Simulation summary

r2SCAN meta-GGA predicts that substitutional Ta on the Sr site (TaSr) in SrWO₄ [C2/c] (sublattice concentration 1/4) has a total spin moment ms of the cell of 1 μ_B and a maximum site-projected spin moment of 0.121 μ_B.
PBEsol0 predicts that substitutional vanadium on the Ta site in double perovskite Ba₂HoTaO₆ (sublattice concentration 1/4) has a total spin moment ms of the cell of 16 μ_B and a maximum site-projected spin moment of 3.946 μ_B.
HSE06 hybrid DFT predicts that Hf substituting for Ni in L12 Ni3Fe [Pm-3m] (1 in 24) (remark: doubtful) has a total spin moment ms of the cell of 43.1 μ_B.
rVV10 predicts that neutral F at an interstitial site (Fᵢ) in Bi₂InSb₃Te₉ [P3m1] (45-atom supercell) (remark: doubtful) has a total spin moment ms of the cell of 0.337 μ_B and a maximum site-projected spin moment of 0.060 μ_B.
vdW-DF-C09 gives substitutional Al on the Cr site (AlCr) in BaCrS₂ [P4/nmm] (sublattice concentration 1/8) (remark: doubtful: the moment doesn't fit the electron count, so bands are partly filled on this k-mesh) a total spin moment ms of the cell of 3.516 μ_B and a maximum site-projected spin moment of 3.674 μ_B.
HSE06 hybrid DFT gives substitutional Zn on the Sb site (ZnSb) (site 3 of 3) in ScGeSb₃Te₇ [P3m1] (sublattice concentration 1/9) (remark: doubtful) a total spin moment ms of the cell of 0.500 μ_B and a maximum site-projected spin moment of 0.106 μ_B.
r2SCAN meta-GGA gives a neutral La-site vacancy (VLa) in La₂CrIr₃P₄ [P4̄m2] (30-atom supercell) (remark: not the ground state; doubtful) a total spin moment ms of the cell of 7.728 μ_B.
PBEsol+U predicts that substitutional Nb on the U site (NbU) in K₂UO₄ [Cmmm] (25% Nb doping) has a total spin moment ms of the cell of 1 μ_B and a maximum site-projected spin moment of 0.180 μ_B.